Calculations on the recoil ejection of F from the surface of Cl-passivated Si(111) (one Cl per top-layer Si) after substitution of F for Cl at 5.2 nm⁻² (fluorine at a depth of 0.45 Å from the slab's highest atom, attached through 1 F–Si bond, recoiling perpendicularly outward, 0 K, 1.15 nm² cell) with RPBE on r²SCAN geometries (remark: the same calculation in r2SCAN missed its lab check on differences between elements' cohesive energies) yield an unrelaxed removal energy of neutral F (all atoms fixed) of 5.50 eV.